We ran r2SCAN+rVV10 on polar orthorhombic Hf₀.₅Zr₀.₅O₂ (space group 29) with cation-site Ga at 6.25% and compensating O vacancies on 1.56% of the O sublattice (-2% biaxial strain relative to the polar phase's (001) plane, lowest-energy orientation for this phase, one Hf₁₅Zr₁₅Ga₂O₆₃ SQS cell) and found that its effective coordination number of oxygen is 3.3 and its mean bond distance of O to its bonded neighbours is 2.120 Å.
When non-polar orthorhombic (Pbcn) HfO2 with La on 6.25% of the cation sites, Sc on 6.25% of the cation sites and compensating vacancies on 3.12% of the O sites (stress-free, one quasi-random Hf28La2Sc2O62 cell) is calculated with r2SCAN+rVV10, the effective coordination number of oxygen is 2.8 and the mean bond distance of O to its bonded neighbours is 2.082 Å.
When monoclinic (P21/c) HfO2 with La on 12.5% of the cation sites, Ce on 6.25% of the cation sites and compensating vacancies on 3.12% of the O sites (stress-free, one quasi-random Hf26La4Ce2O62 cell) is calculated with r2SCAN+rVV10, the effective coordination number of oxygen is 3.2 and the mean bond distance of O to its bonded neighbours is 2.146 Å.
When rs-AlN doped with 2.08 cation% Be and 2.08 anion% O (zero external stress, random alloy modelled by one Al₄₇BeN₄₇O SQS) is calculated with r2SCAN+rVV10, the effective coordination number of oxygen is 5.3 and the mean bond distance of O to its bonded neighbours is 2.032 Å.
We ran r2SCAN+rVV10 on polar orthorhombic Hf₀.₅Zr₀.₅O₂ (space group 29) with cation-site Ga at 18.8% and compensating O vacancies on 4.69% of the O sublattice (zero external stress, random alloy modelled by one Hf₁₃Zr₁₃Ga₆O₆₁ SQS) and found that its effective coordination number of oxygen is 3.2 and its mean bond distance of O to its bonded neighbours is 2.087 Å.
We ran r2SCAN+rVV10 on Sn-doped Pbcn Hf₀.₅Zr₀.₅O₂ (18.8 cat.% Sn) (zero external stress, random alloy modelled by one Hf₁₃Zr₁₃Sn₆O₆₄ SQS) and found that its effective coordination number of oxygen is 2.9 and its mean bond distance of O to its bonded neighbours is 2.084 Å.
When tetragonal (P42/nmc) Hf0.5Zr0.5O2 with Ce on 6.25% of the cation sites (clamped to the polar phase's (111) plane at +3% biaxial strain, in its own lowest orientation, one quasi-random Hf15Zr15Ce2O64 cell) is calculated with r2SCAN+rVV10 (remark: the tetragonal cell is distorted, and is tetragonal only on average), the effective coordination number of oxygen is 3.2 and the mean bond distance of O to its bonded neighbours is 2.147 Å.
We ran r2SCAN+rVV10 on tetragonal Hf₀.₅Zr₀.₅O₂:Ge (P42/nmc, Ge at 6.25% of cations) (-2% biaxial strain relative to the polar phase's (111) plane, lowest-energy orientation for this phase, one Hf₁₅Zr₁₅Ge₂O₆₄ SQS cell) (remark: the tetragonal cell is distorted, and is tetragonal only on average) and found that its effective coordination number of oxygen is 3.1 and its mean bond distance of O to its bonded neighbours is 2.095 Å.
We ran r2SCAN+rVV10 on Mn-doped, O-deficient tetragonal Hf₀.₅Zr₀.₅O₂ (P42/nmc) with Mn on 6.25% of cation sites and compensating vacancies on 3.12% of O sites (zero external stress, random alloy modelled by one Hf₁₅Zr₁₅Mn₂O₆₂ SQS) and found that its effective coordination number of oxygen is 3.4 and its mean bond distance of O to its bonded neighbours is 2.144 Å.
When antipolar Pbca-Hf₀.₅Zr₀.₅O₂ with 6.25% of the host cations replaced by silicon (+1% biaxial strain relative to the polar phase's (111) plane, lowest-energy orientation for this phase, one Hf₁₅Zr₁₅Si₂O₆₄ SQS cell) is calculated with r2SCAN+rVV10, the effective coordination number of oxygen is 3.1 and the mean bond distance of O to its bonded neighbours is 2.093 Å.
When the antipolar Pbca phase of Hf₀.₅Zr₀.₅O₂ with Gd substituted on 6.25% of the cation sites and 1.56% of the O sites vacant for charge compensation (-2% biaxial strain relative to the polar phase's (111) plane, lowest-energy orientation for this phase, one Hf₁₅Zr₁₅Gd₂O₆₃ SQS cell) is calculated with r2SCAN+rVV10, the effective coordination number of oxygen is 3.4 and the mean bond distance of O to its bonded neighbours is 2.129 Å.
When Gd+Ta co-substituted HfO₂ with the tetragonal P42/nmc structure (cation-site fractions: 12.5% Gd, 12.5% Ta) (zero external stress, random alloy modelled by one Hf₂₄Gd₄Ta₄O₆₄ SQS) is calculated with r2SCAN+rVV10, the effective coordination number of oxygen is 3.2 and the mean bond distance of O to its bonded neighbours is 2.131 Å.
When polar orthorhombic (space group No. 29) ZrO₂ co-substituted with Gd (6.25% of cation sites) and Ge (3.12% of cation sites) plus compensating O-site vacancies (1.56% of O sites) (zero external stress, random alloy modelled by one Zr₂₉Gd₂GeO₆₃ SQS) is calculated with r2SCAN+rVV10, the effective coordination number of oxygen is 3.2 and the mean bond distance of O to its bonded neighbours is 2.126 Å.
We ran r2SCAN+rVV10 on monoclinic P21/c HfO₂ co-doped with Lu (6.25%) and Ta (6.25%) on the cation sublattice (zero external stress, random alloy modelled by one Hf₂₈Lu₂Ta₂O₆₄ SQS) and found that its effective coordination number of oxygen is 3.4 and its mean bond distance of O to its bonded neighbours is 2.124 Å.
We ran r2SCAN+rVV10 on Sr-doped, O-deficient tetragonal Hf₀.₅Zr₀.₅O₂ (P42/nmc) with Sr on 6.25% of cation sites and compensating vacancies on 3.12% of O sites (+2% biaxial strain relative to the polar phase's (111) plane, lowest-energy orientation for this phase, one Hf₁₅Zr₁₅Sr₂O₆₂ SQS cell) (remark: the tetragonal cell is distorted, and is tetragonal only on average) and found that its effective coordination number of oxygen is 3.4 and its mean bond distance of O to its bonded neighbours is 2.154 Å.
We ran r2SCAN+rVV10 on Gd+Ta co-substituted ZrO₂ with the tetragonal P42/nmc structure (cation-site fractions: 6.25% Gd, 6.25% Ta) (zero external stress, random alloy modelled by one Zr₂₈Gd₂Ta₂O₆₄ SQS) and found that its effective coordination number of oxygen is 3.2 and its mean bond distance of O to its bonded neighbours is 2.146 Å.
When polar orthorhombic (space group No. 29) HfO₂ co-substituted with Y (6.25% of cation sites) and Gd (6.25% of cation sites) plus compensating O-site vacancies (3.12% of O sites) (zero external stress, random alloy modelled by one Hf₂₈Y₂Gd₂O₆₂ SQS) is calculated with r2SCAN+rVV10, the effective coordination number of oxygen is 3.3 and the mean bond distance of O to its bonded neighbours is 2.137 Å.
When monoclinic (P21/c) Hf0.5Zr0.5O2 with Sn on 6.25% of the cation sites (clamped to the polar phase's (001) plane at 0% biaxial strain, in its own lowest orientation, one quasi-random Hf15Zr15Sn2O64 cell) is calculated with r2SCAN+rVV10, the effective coordination number of oxygen is 3.4 and the mean bond distance of O to its bonded neighbours is 2.133 Å.
When wurtzite-type Zn₀.₆₇Mg₀.₃₃O containing Ga at 12.5% of cation sites and charge-balancing cation vacancies at 6.25% of cation sites (zero external stress, random alloy modelled by one Zn₂₃Mg₁₆Ga₆O₄₈ SQS) is calculated with r2SCAN+rVV10, the effective coordination number of oxygen is 3.7 and the mean bond distance of O to its bonded neighbours is 1.945 Å.
When zinc blende GaN with Mg on 4.17% of the cation sites and O on 4.17% of the anion sites (stress-free, one quasi-random Ga46Mg2N46O2 cell) is calculated with r2SCAN+rVV10, the effective coordination number of oxygen is 4.0 and the mean bond distance of O to its bonded neighbours is 2.000 Å.
When sphalerite-structure ZnO:(Na,Ga) with 25 at.% Na and 25 at.% Ga relative to all cations (zero external stress, random alloy modelled by one Zn₂₄Na₁₂Ga₁₂O₄₈ SQS) is calculated with r2SCAN+rVV10, the effective coordination number of oxygen is 3.4 and the mean bond distance of O to its bonded neighbours is 1.946 Å.
When the antipolar Pbca phase of Hf₀.₅Zr₀.₅O₂ with Er substituted on 18.8% of the cation sites and 4.69% of the O sites vacant for charge compensation (zero external stress, random alloy modelled by one Hf₁₃Zr₁₃Er₆O₆₁ SQS) is calculated with r2SCAN+rVV10 (remark: the antipolar phase is strongly distorted; a more distorted form of the stress-free antipolar phase is lower), the effective coordination number of oxygen is 3.4 and the mean bond distance of O to its bonded neighbours is 2.153 Å.
When Sc-Nb co-doped Pbcn ZrO₂ (12.5 cat.% Sc, 12.5 cat.% Nb) (zero external stress, random alloy modelled by one Zr₂₄Sc₄Nb₄O₆₄ SQS) is calculated with r2SCAN+rVV10, the effective coordination number of oxygen is 2.8 and the mean bond distance of O to its bonded neighbours is 2.074 Å.
When nonpolar orthorhombic Pbcn Hf₀.₅Zr₀.₅O₂ co-doped with 6.25% Sc on the cation sublattice and 3.12% F on the anion sublattice (zero external stress, random alloy modelled by one Hf₁₅Zr₁₅Sc₂O₆₂F₂ SQS) is calculated with r2SCAN+rVV10, the effective coordination number of oxygen is 2.9, the mean bond distance of O to its bonded neighbours is 2.084 Å, the effective coordination number of fluorine is 2.9 and the mean bond distance of F to its bonded neighbours is 2.212 Å.